transition-state theory on r²SCAN+rVV10 gives the reaction O-H* + InMe3 → O-InMe2* + CH4 (InMe3 = trimethylindium) at a full inhibitor layer of (dimethylamino)trimethylsilane (bound by SiMe3(NMe2) + H* → SiC3H9* + C2H7N; 2.8 per nm²), less one molecule per cell, on OH-terminated amorphous SiO2 (4.1 OH nm⁻²) (surface cell area 1.45 nm², p = 10 Pa) (remark: not checked against measurements; one patch of a glass that a learned potential made; the slab has a lower form; with estimated vibrations) a common logarithm of k_des in s⁻¹ for the volatile product at 250 °C of 12.2 and a log10 of the reactive sticking probability at 250 °C of -5.6.